DFT results

r2SCAN run on LuIr₃B₂ (P6/mmm, #191) finished: D_calc = 16.26 g/cm^3, mean nearest-neighbor separation = 2.354 Å, a = 5.420 Å, cell length c = 3.104 Å, mean bond length between the Lu site and its 20 nearest neighbours = 3.123 Å